DFT results

Crystal; Case; Theory; Frequency below which phonons contribute 50% of κ_L [cm-1]; Frequency below which phonons contribute 90% of κ_L [cm-1]
Heusler FeCo2Ge; T = 600 K; r²SCAN; 160; 237